Within r2SCAN meta-GGA, LBO (lithium triborate) (Pna21) is found to have a lattice thermal conductivity in its best direction at 300 K by the Boltzmann equation in r2SCAN of 7.07 W/(m K), a free path beyond which half of the heat is carried at 300 K by the Boltzmann equation in r2SCAN of 28.2 nm, a mean lattice thermal conductivity with one isotope of each element at 300 K by the Boltzmann equation in r2SCAN of 5.87 W/(m K) and a share of the heat-carrying phonons' scattering that is by four-phonon collisions at 300 K by the Boltzmann equation in r2SCAN of 8 %. orthorhombic bismuth tantalate (temperature: 300) was studied in r2SCAN meta-GGA, where its lattice thermal conductivity in its best direction at 300 K by the Boltzmann equation in r2SCAN equals 4.16 W/(m K), its mean lattice thermal conductivity with one isotope of each element at 300 K by the Boltzmann equation in r2SCAN equals 3.44 W/(m K), its share of the heat-carrying phonons' scattering that is by four-phonon collisions at 300 K by the Boltzmann equation in r2SCAN equals 9 % and its free path beyond which half of the heat is carried at 300 K by the Boltzmann equation in r2SCAN equals 8.4 nm. BaNd2S4 (I-42d) was studied in r2SCAN meta-GGA, where its lattice thermal conductivity in its best direction at 300 K by the Boltzmann equation in r2SCAN equals 1.31 W/(m K), its free path beyond which half of the heat is carried at 300 K by the Boltzmann equation in r2SCAN equals 16.7 nm, its mean lattice thermal conductivity with one isotope of each element at 300 K by the Boltzmann equation in r2SCAN equals 1.30 W/(m K) and its share of the heat-carrying phonons' scattering that is by four-phonon collisions at 300 K by the Boltzmann equation in r2SCAN equals 7 %. Within r2SCAN meta-GGA, layered RhLiO2 (temperature: 300, grain: 20) is found to have a lattice thermal conductivity in its best direction at 300 K by the Boltzmann equation in r2SCAN of 8.78 W/(m K), a lattice thermal conductivity in its worst direction at 300 K by the Boltzmann equation in r2SCAN of 2.91 W/(m K), a ratio of the best direction's lattice thermal conductivity to the worst's at 300 K by the Boltzmann equation in r2SCAN of 3.02, a mean lattice thermal conductivity with one isotope of each element at 300 K by the Boltzmann equation in r2SCAN of 6.85 W/(m K), a mean width of the phonons, as a share of their frequency, at 300 K by the Boltzmann equation in r2SCAN of 5.6 % and a share of the lattice thermal conductivity that is tunnelling between modes at 300 K by the Boltzmann equation in r2SCAN of 5 %. Within r2SCAN meta-GGA, elpasolite (dipotassium sodium hexafluoroaluminate) (temperature: 300) is found to have a lattice thermal conductivity in its best direction at 300 K by the Boltzmann equation in r2SCAN of 1.94 W/(m K), a mean lattice thermal conductivity with one isotope of each element at 300 K by the Boltzmann equation in r2SCAN of 1.95 W/(m K), a share of the heat-carrying phonons' scattering that is by four-phonon collisions at 300 K by the Boltzmann equation in r2SCAN of 34 % and a free path beyond which half of the heat is carried at 300 K by the Boltzmann equation in r2SCAN of 11.6 nm. MgCrO4 (magnesium chromate) (Cmcm) (temperature: 300) was studied in r2SCAN meta-GGA, where its lattice thermal conductivity in its best direction at 300 K by the Boltzmann equation in r2SCAN equals 13.62 W/(m K), its lattice thermal conductivity in its worst direction at 300 K by the Boltzmann equation in r2SCAN equals 7.41 W/(m K), its ratio of the best direction's lattice thermal conductivity to the worst's at 300 K by the Boltzmann equation in r2SCAN equals 1.84, its mean lattice thermal conductivity with one isotope of each element at 300 K by the Boltzmann equation in r2SCAN equals 9.86 W/(m K), its mean width of the phonons, as a share of their frequency, at 300 K by the Boltzmann equation in r2SCAN equals 1.5 % and its share of the lattice thermal conductivity that is tunnelling between modes at 300 K by the Boltzmann equation in r2SCAN equals 3 %. Within r2SCAN meta-GGA, TaNa2Cs3O5 (C2/c) (temperature: 300) is found to have a lattice thermal conductivity in its best direction at 300 K by the Boltzmann equation in r2SCAN of 0.98 W/(m K), a mean lattice thermal conductivity with one isotope of each element at 300 K by the Boltzmann equation in r2SCAN of 0.72 W/(m K), a share of the heat-carrying phonons' scattering that is by four-phonon collisions at 300 K by the Boltzmann equation in r2SCAN of 17 % and a free path beyond which half of the heat is carried at 300 K by the Boltzmann equation in r2SCAN of 3.6 nm. LiZnVO4 (lithium zinc vanadate) (Cmcm) (temperature: 300) was studied in r2SCAN meta-GGA, where its lattice thermal conductivity in its best direction at 300 K by the Boltzmann equation in r2SCAN equals 4.55 W/(m K), its mean lattice thermal conductivity with one isotope of each element at 300 K by the Boltzmann equation in r2SCAN equals 4.29 W/(m K), its share of the heat-carrying phonons' scattering that is by four-phonon collisions at 300 K by the Boltzmann equation in r2SCAN equals 9 %, its free path beyond which half of the heat is carried at 300 K by the Boltzmann equation in r2SCAN equals 17.0 nm, its lattice thermal conductivity along a at 300 K by the Boltzmann equation in r2SCAN equals 4.25 W/(m K) and its lattice thermal conductivity along b at 300 K by the Boltzmann equation in r2SCAN equals 3.98 W/(m K).